Computed values

Formula & Symmetry & Functional & Result & expt. \\
\hline
Cd$_{2}$Zn$_{2}$RhSc & No. 44 & DFT-HSE06 & density 8.174 g cm⁻³; nearest-neighbor distance averaged over all atoms 2.721 Å; lattice constant a 5.132 Å; unit cell dimension b 5.411 Å; length of lattice vector c 7.365 Å; mean interatomic distance between zinc and its 6 nearest neighbouring atoms 2.602 Å & - \\
GaAlPt$_{4}$Lu$_{4}$ & No. 12 & DFT-r2SCAN & density 13.29 g cm⁻³; nearest-neighbor distance averaged over all atoms 2.689 Å; lattice constant a 7.021 Å; unit cell dimension b 8.277 Å; length of lattice vector c 7.023 Å; interaxial angle β in the conventional cell 105.1 ° & - \\
Sc$_{2}$Sn$_{2}$Se$_{5}$ & No. 164 & r²SCAN+rVV10 & density 5.215 g cm⁻³; nearest-neighbor distance averaged over all atoms 2.794 Å; lattice constant a 4.011 Å; length of lattice vector c 16.51 Å; avg. 1NN shell distance (Se site) 2.861 Å & - \\
ScCdS$_{2}$ & No. 166 & DFT-r2SCAN & density 4.559 g cm⁻³; nearest-neighbor distance averaged over all atoms 2.673 Å; lattice constant a 3.694 Å; length of lattice vector c 20.48 Å; average of the 6 shortest interatomic distances from the Cd site 2.862 Å & - \\
AgRhIr$_{2}$ & No. 25 & DFT-r2SCAN & density 16.74 g cm⁻³; nearest-neighbor distance averaged over all atoms 2.667 Å; lattice constant a 2.733 Å; unit cell dimension b 3.822 Å; length of lattice vector c 5.652 Å; average of the 12 shortest interatomic distances from the Ag site 2.788 Å & - \\
W$_{3}$P$_{2}$N & No. 155 & DFT-r2SCAN & density 13.21 g cm⁻³; nearest-neighbor distance averaged over all atoms 2.350 Å; lattice constant a 5.442 Å; length of lattice vector c 9.224 Å; mean interatomic distance between nitrogen and its 6 nearest neighbouring atoms 2.330 Å; mean interatomic distance between phosphorus and its 6 nearest neighbouring atoms 2.409 Å & - \\
Ga$_{2}$PbS$_{2}$Se$_{2}$ & No. 66 & DFT-HSE06 & density 5.348 g cm⁻³; nearest-neighbor distance averaged over all atoms 2.446 Å; lattice constant a 6.177 Å; unit cell dimension b 10.61 Å; length of lattice vector c 10.78 Å; average of the 8 shortest interatomic distances from the Pb site 3.182 Å & - \\
Hg$_{3}$ZnSe$_{4}$ & No. 8 & DFT-r2SCAN & density 7.368 g cm⁻³; nearest-neighbor distance averaged over all atoms 2.562 Å; lattice constant a 15.86 Å; unit cell dimension b 4.259 Å; length of lattice vector c 7.397 Å; interaxial angle β in the conventional cell 117.5 ° & - \\
chalcopyrite CuGaS2 & I-42d & DFT-r2SCAN & density 4.407 g cm⁻³; nearest-neighbor distance averaged over all atoms 2.294 Å; lattice constant a 5.320 Å; length of lattice vector c 10.51 Å; mean interatomic distance between sulfur and its 4 nearest neighbouring atoms 2.294 Å & density = 4.35 g/cm³ (chalcopyrite), a = 5.347, c = 10.474 Å (chalcopyrite, 298 K) \\
Pb$_{2}$CaBr$_{2}$Cl$_{4}$ & No. 8 & r²SCAN+rVV10 & density 4.534 g cm⁻³; nearest-neighbor distance averaged over all atoms 2.811 Å; lattice constant a 17.04 Å; unit cell dimension b 4.250 Å; length of lattice vector c 7.648 Å; interaxial angle β in the conventional cell 90.11 ° & - \\
Rb3TlIn4Se4 & Cm & DFT-PBEsol & density 5.297 g cm⁻³; nearest-neighbor distance averaged over all atoms 2.946 Å; lattice constant a 8.034 Å; unit cell dimension b 10.65 Å; length of lattice vector c 9.291 Å; interaxial angle β in the conventional cell 102.9 ° & - \\
AlZr$_{2}$O & No. 194 & DFT-r2SCAN & density 5.847 g cm⁻³; nearest-neighbor distance averaged over all atoms 2.474 Å; lattice constant a 3.134 Å; length of lattice vector c 15.05 Å; average of the 3 shortest interatomic distances from the Zr site 2.321 Å & - \\
gallium nitride & No. 194 & DFT-r2SCAN & density 7.211 g cm⁻³; nearest-neighbor distance averaged over all atoms 2.129 Å; lattice constant a 2.972 Å; length of lattice vector c 5.040 Å; shortest interatomic distance involving Ga 2.129 Å & GaN (wurtzite, P63mc): density = 6.15 g/cm³ (300 K) \\
BaGa2B2O7 & R32 & DFT-HSE06 & density 3.624 g cm⁻³; nearest-neighbor distance averaged over all atoms 1.575 Å; lattice constant a 5.028 Å; length of lattice vector c 25.77 Å; average of the 6 shortest interatomic distances from the Ba site 2.704 Å & - \\
Ga$_{3}$In$_{3}$Al$_{2}$N$_{8}$ & No. 156 & DFT-r2SCAN & density 5.901 g cm⁻³; nearest-neighbor distance averaged over all atoms 1.967 Å; lattice constant a 3.291 Å; length of lattice vector c 21.59 Å; average of the 4 shortest interatomic distances from the Al site 1.952 Å & - \\
TiSeTe & No. 164 & r²SCAN+D3(BJ) & density 5.809 g cm⁻³; nearest-neighbor distance averaged over all atoms 2.656 Å; lattice constant a 3.645 Å; length of lattice vector c 12.64 Å; average of the 6 shortest interatomic distances from the Ti site 2.656 Å & TiSeTe (CdI2 type, P-3m1): density = 5.79 g/cm³ (X-ray diffraction) \\
GaTaTiC & No. 164 & DFT-r2SCAN & density 9.279 g cm⁻³; nearest-neighbor distance averaged over all atoms 2.306 Å; lattice constant a 3.086 Å; length of lattice vector c 13.48 Å; average of the 3 shortest interatomic distances from the Ti site 2.115 Å & - \\
GaZnMg$_{2}$Ba & No. 107 & DFT-r2SCAN & density 4.123 g cm⁻³; nearest-neighbor distance averaged over all atoms 2.862 Å; lattice constant a 4.763 Å; length of lattice vector c 11.40 Å; average of the 5 shortest interatomic distances from the Zn site 2.823 Å & - \\
BaSrPt2Ga2Sn4 & Amm2 & DFT-r2SCAN & density 8.261 g cm⁻³; nearest-neighbor distance averaged over all atoms 2.754 Å; lattice constant a 6.732 Å; unit cell dimension b 6.704 Å; length of lattice vector c 10.95 Å; mean interatomic distance between barium and its 17 nearest neighbouring atoms 3.630 Å & - \\
Ag$_{2}$SiSn & No. 123 & DFT-r2SCAN & density 7.860 g cm⁻³; nearest-neighbor distance averaged over all atoms 2.966 Å; lattice constant a 4.194 Å; length of lattice vector c 4.354 Å; average of the 12 shortest interatomic distances from the Si site 3.004 Å & - \\
NbCaNO$_{2}$ & No. 99 & DFT-HSE06 & density 4.354 g cm⁻³; nearest-neighbor distance averaged over all atoms 1.996 Å; lattice constant a 3.813 Å; length of lattice vector c 4.696 Å; average of the 12 shortest interatomic distances from the Ca site 2.887 Å & - \\
CaMgIn$_2$I$_6$ & #6 & r²SCAN+rVV10 & density 4.509 g cm⁻³; nearest-neighbor distance averaged over all atoms 3.056 Å; lattice constant a 9.102 Å; unit cell dimension b 4.424 Å; length of lattice vector c 9.737 Å; interaxial angle β in the conventional cell 97.62 ° & - \\
TaNb3Rh4In2 & Amm2 & DFT-r2SCAN & density 10.82 g cm⁻³; nearest-neighbor distance averaged over all atoms 2.705 Å; lattice constant a 4.531 Å; unit cell dimension b 4.533 Å; length of lattice vector c 16.44 Å; mean interatomic distance between tantalum and its 14 nearest neighbouring atoms 2.958 Å & - \\
potassium hexafluoroplumbate & No. 164 & DFT-HSE06 & density 4.396 g cm⁻³; nearest-neighbor distance averaged over all atoms 2.226 Å; lattice constant a 6.091 Å; length of lattice vector c 4.695 Å; mean interatomic distance between potassium and its 12 nearest neighbouring atoms 3.003 Å & - \\
MgNb$_{2}$Sc & No. 123 & DFT-r2SCAN & density 5.421 g cm⁻³; nearest-neighbor distance averaged over all atoms 2.924 Å; lattice constant a 4.136 Å; length of lattice vector c 4.568 Å; average of the 12 shortest interatomic distances from the Mg site 3.029 Å & - \\
MnTiBaP$_{2}$O & No. 47 & DFT-r2SCAN & density 4.736 g cm⁻³; nearest-neighbor distance averaged over all atoms 2.411 Å; lattice constant a 3.938 Å; length of lattice vector c 6.908 Å; average of the 4 shortest interatomic distances from the P site 2.580 Å & - \\
Rb4OSe & P4/mmm & DFT-r2SCAN & density 3.558 g cm⁻³; nearest-neighbor distance averaged over all atoms 3.125 Å; lattice constant a 5.158 Å; length of lattice vector c 7.662 Å; average of the 8 shortest interatomic distances from the O site 3.078 Å & - \\
dimolybdenum nitride & No. 162 & DFT-PBEsol & density 9.523 g cm⁻³; nearest-neighbor distance averaged over all atoms 2.059 Å; lattice constant a 5.104 Å; length of lattice vector c 4.774 Å; average of the 3 shortest interatomic distances from the Mo site 2.077 Å & Mo2N (phase not stated): density = 9.46 g/cm³ \\
Ga$_{4}$In$_{2}$SbP$_{5}$ & No. 8 & DFT-r2SCAN & density 4.673 g cm⁻³; nearest-neighbor distance averaged over all atoms 2.421 Å; lattice constant a 21.01 Å; unit cell dimension b 4.001 Å; length of lattice vector c 6.638 Å; interaxial angle β in the conventional cell 90.33 ° & - \\
Mg3ZnY2Si4 & Fmmm & DFT-r2SCAN & density 3.665 g cm⁻³; nearest-neighbor distance averaged over all atoms 2.610 Å; lattice constant a 8.142 Å; unit cell dimension b 8.345 Å; length of lattice vector c 11.43 Å; mean interatomic distance between magnesium and its 8 nearest neighbouring atoms 2.803 Å & - \\
Al$_{3}$RhWTi & No. 38 & DFT-r2SCAN & density 7.757 g cm⁻³; nearest-neighbor distance averaged over all atoms 2.621 Å; lattice constant a 4.206 Å; unit cell dimension b 3.448 Å; length of lattice vector c 12.27 Å; average of the 12 shortest interatomic distances from the Rh site 2.763 Å & - \\
Sc$_{8}$SiC$_{5}$ & No. 82 & DFT-r2SCAN & density 3.516 g cm⁻³; nearest-neighbor distance averaged over all atoms 2.271 Å; lattice constant a 7.471 Å; length of lattice vector c 7.578 Å; mean interatomic distance between carbon and its 4 nearest neighbouring atoms 2.286 Å; mean interatomic distance between silicon and its 4 nearest neighbouring atoms 2.508 Å & - \\